DFT results

Calculations on Ta at the Σ9 symmetric tilt boundary with GB plane (221) and tilt axis [1-10] in bcc Mo (1 solute atom per 0.89 nm²) with RPBE (remark: the same calculation in r2SCAN missed its lab check) yield a lowest segregation energy, referenced to a substitutional site in bulk Mo (negative values favour segregation) of -0.34 eV. With r2SCAN, we obtain for N on O's site in amorphous InGaZnO4 of low density (5.24 g/cm³) (at an O site originally bonded to Ga at 1.83 Å, Zn at 1.98 Å, In at 2.05 Å) (remark: a learned potential made the glass; not checked against measurements, and a related check on crystals missed; one site in one model) a (-/+) charge transition level above the VBM of 0.21 eV. Calculations on h-BN-like bulk Zn0.67Mg0.33O (layers kept flat) with 4.17% of the cations replaced by Na and 2.08% of the O atoms removed for charge compensation (fully relaxed, single Zn30Mg16Na2O47 SQS) with HSE06 on r2SCAN+rVV10 geometries (remark: not checked against measurements) yield a VBM relative to wurtzite, aligned at the anions of 0.35 eV and a CBO with respect to the wurtzite phase (anion-aligned, positive if higher than in wurtzite) of 0.03 eV. With r2SCAN+rVV10, we obtain for Cl2/NH-terminated TiN(111), NH filling the next N layer (coverage 1.08 per nm², reacted: split into 2 × Cl (on Ti), 1 Cl-Cl bond opened) (remark: an idealized termination) a shortest Cl-Ti bond length between adsorbate and surface of 2.38 Å and a length of the shortest N-H···Cl H-bond, measured from the surface H atom to the acceptor of 2.45 Å. With transition-state theory on optB88-vdW//r2SCAN+rVV10, we obtain for the reaction EtI → C2H4* + I* + H* (in which further bonds part too; EtI = iodoethane) on clean Ru(0001) surface (cell footprint 1.01 nm², gas pressure set to 10 Pa) (remark: r2SCAN+rVV10 missed its lab check on sticking probabilities; a lower path may exist; a structure isn't fully relaxed; its electronic state is in doubt; other bonds change too) a log10(r_net / s⁻¹) per site at 150 °C, competing reactions neglected of 4.3, a log10(r_net / s⁻¹) per site at 250 °C, competing reactions neglected of 4.3, a log10(r_net / s⁻¹) per site at 350 °C, competing reactions neglected of 4.2 and a log10(r_net / s⁻¹) per site at 450 °C, competing reactions neglected of 4.2. With transition-state theory on optB88-vdW//r2SCAN+rVV10, we obtain for the reaction [C2H5O]* + MoO2Cl2 → Cl* + [C2H5O]MoO2Cl at a full inhibitor layer of ethanol (bound by EtOH + OH* → C2H5O* + H2O; 3.4 per nm²), less one molecule per cell, on W native oxide, modeled as a-WO3 with 4.1 OH/nm² (cell footprint 1.46 nm², gas pressure set to 10 Pa) (remark: not checked against measurements; from a constrained structure, not a true saddle; one patch of a glass that a learned potential made; the true top may be higher; with estimated vibrations) a lg(k/s⁻¹) for the reaction starting from the adsorbed state, 400 °C of 5.2. Calculations on an O atom (bonded to 3 Al at 1.78 to 1.89 Å; 2.9 Å from the defect's centre; 5.3 Å into the amorphous Al2O3 from the interface) at an O vacancy with added Cl (charge +1; 5.2 Å into the amorphous Al2O3 from the interface) in a stack of non-crystalline Al2O3 layer over a non-crystalline InGaZnO4 underlayer with r2SCAN ΔSCF on HSE06 geometries (remark: atoms' shifts narrowly missed their lab check; one small model of the interface) yield an O 1s core-level shift relative to the same atom in the defect-free structure of 0.71 eV. With LDA, we obtain for wurtzite AlN with Zn on 12.5% of the cation sites and W on 4.17% of the cation sites (stress-free, one quasi-random Al40Zn6W2N48 cell) (remark: the same calculation in r2SCAN+rVV10 missed its lab check) a square of the thickness-mode electromechanical coupling factor k_t of 8.7 %.